Calculated properties

Ni4 Pt7 [P1̄, #2], (010) biaxial strain, ε = +2%
functional: vdW-DF-cx
magnetic moment per atom: 0.44 μ_B/atom